Computed values

Task: estimate the r2SCAN+rVV10 result for Cd2Ge2SbAs3 (C2).
Answer: volume 26.4 Å³/atom

Q: What does r2SCAN give for In₂Hg₅S₈ (I4̄m2, No. 119)?
A: The volume is 25.9 Å³/atom.